Calculated properties

r2SCAN gives the (10-10) surface of Al4CN3Ti8 (P-3m1, No. 164) (outermost layer 2 Al (out of Ti4Al2), subsurface 4 Ti (out of Ti4Al2) and CN3) a mean tensile surface stress (τ11 + τ22)/2 of 1.5 N/m.

r²SCAN+rVV10 gives the (110) surface of Sr(H2PO2)2 (C2/c) (ending in H over half a plane of O and P) a mean tensile surface stress (τ11 + τ22)/2 of 0.2 N/m.

r2SCAN gives the (10-11) surface of Mo2N (dimolybdenum nitride) (P63/mmc, No. 194) (outermost layer N, subsurface Mo) a mean tensile surface stress (τ11 + τ22)/2 of 3.2 N/m.

r2SCAN gives the (100) surface of TaO2 (P21/c) (ending in O over Ta) a mean tensile surface stress (τ11 + τ22)/2 of 1.1 N/m.